Simulation summary

r2SCAN+rVV10 gives Ag2 Au1 Bi1 Sn1 [P3m1, #156] a formation energy from the elements of 0.17 eV per atom. PBEsol predicts that Ni1 O6 Se1 Sr1 [P312, #149] has a formation energy from the elements of -1.41 eV per atom. r2SCAN gives Bi3 Sb1 Te3 [P21/m, #11] a formation energy from the elements of -0.13 eV per atom. LDA predicts that C16H4F6P2Se2 [P-1] (remark: doubtful: it includes the strain energy of another functional's geometry) has a formation energy from the elements of -0.25 eV per atom. AM05 predicts that Au2 Ba2 Cd1 Mg4 Zn1 [P4mm, #99] (remark: doubtful: it includes the strain energy of another functional's geometry) has a formation energy from the elements of -0.35 eV per atom. PET-MAD-S 1.6 (machine-learned potential) gives Ag5 S4 Sb1 [C2/m, #12] a formation energy from the elements of -0.11 eV per atom. r2SCAN predicts that Au1 Cu1 Mn2 N1 [P4/mmm, #123] has a formation energy from the elements of -0.36 eV per atom. rSCAN predicts that As1 Cd2 Sb3 Sn2 [C2, #5] (remark: doubtful: it includes the strain energy of another functional's geometry) has a formation energy from the elements of -0.11 eV per atom. WC predicts that S1 Se1 Ta1 [R3m, #160] (remark: doubtful: it includes the strain energy of another functional's geometry) has a formation energy from the elements of -0.98 eV per atom. PBEsol gives BaLuFe4O7 [I-4] a formation energy from the elements of -1.85 eV per atom. MACE-MPA-0 (machine-learned potential) gives Al7 Cd1 Sr2 [P-4m2, #115] a formation energy from the elements of -0.22 eV per atom. r2SCAN gives Ag1 Au2 Ba4 Bi1 [R-3m, #166] a formation energy from the elements of -0.75 eV per atom. MACE-MPA-0 (machine-learned potential) gives La1 P1 Rh2 [Cmmm, #65] a formation energy from the elements of -1.05 eV per atom. BEEF-vdW predicts that Fe7 Ni2 [P-3m1, #164] (remark: doubtful: it includes the strain energy of another functional's geometry) has a formation energy from the elements of 0.04 eV per atom. MACE-MPA-0 (machine-learned potential) gives C3 Nb2 Ti2 [R-3m, #166] a formation energy from the elements of -0.71 eV per atom. r2SCAN predicts that Mn2 O7 P2 [P21/c, #14] has a formation energy from the elements of -2.40 eV per atom. MACE-MPA-0 (machine-learned potential) gives In2Al2SbAs3 [P3m1] a formation energy from the elements of -0.26 eV per atom. rVV10 gives HgSnSeTe [P3m1] a formation energy from the elements of -0.11 eV per atom. LDA gives C10H8N2O2 [P21/c, #14] (remark: doubtful: it includes the strain energy of another functional's geometry) a formation energy from the elements of -0.25 eV per atom. PBEsol predicts that Ag2 Al4 Cu1 Ir1 [P3m1, #156] has a formation energy from the elements of -0.29 eV per atom. SCAN gives C1 Hf1 N1 V1 [R3m, #160] (remark: doubtful: it includes the strain energy of another functional's geometry) a formation energy from the elements of -1.17 eV per atom. LDA predicts that Cd3 S4 Se4 Zn5 [P3m1, #156] (remark: doubtful: it includes the strain energy of another functional's geometry) has a formation energy from the elements of -0.66 eV per atom. GAM predicts that B2 TiPt [Pm-3m] has a formation energy from the elements of -0.59 eV per atom. PBEsol gives LaPd4Al2 [I4/mmm] a formation energy from the elements of -0.84 eV per atom.